DFT results

| Formula | Symmetry | Functional | Result |
|---|---|---|---|
| triclinic KHTeO3 | P1 | r2SCAN+rVV10, at 0 K, by one route | Psp 45.3 μC cm⁻² |
| MgZrS2 | P4/mmm | DFT-r2SCAN | spectral width of the transparent region above the lowest plasmon frequency 0.00 eV; width of the energy window where the principal components of Re ε differ in sign 0.43 eV; CIELAB chroma C*ab 24; lightness in CIE L*a*b* colour space 76; CIELAB a* 3; b* 24 |
| NaTaS2 | P63/mmc | DFT-r2SCAN | optical dielectric constant 10.12; frequency of the lowest Γ-point optical mode 44 cm-1; highest phonon frequency at Γ with the non-analytical term correction 395 cm-1 |
| triclinic PdTeIBr | P-1 | DFT-r2SCAN | optical dielectric constant 13.15 |
| trigonal CaB8O6 | P-3 | DFT-r2SCAN | formation energy per atom -1.7 eV per atom |
| hexagonal lithium iodate | - | an optimally tuned hybrid (PBE-based) | tuned amount of Fock exchange in the short range 27.7 %; Wannier function spread (tuning orbital) 2.31 Å² |
| tetragonal Ga4GeS4 | I-4 | r2SCAN+rVV10 | formation energy per atom -0.7 eV per atom |
| rhombohedral germanium selenide | R3m | r2SCAN+rVV10 | maximum eigenvalue of the hole effective-mass tensor 0.31 m0; splitting between the top two valence bands at the VBM 2.19 eV; smallest vertical gap to the next band up among states near the conduction band edge 0.69 eV; smallest energy separation to the next band among states near the valence band maximum 2.04 eV; abs(Ec↑ − Ec↓) 0.00 eV; depth of the highest opposite-spin valence state below the valence band maximum 0.00 eV |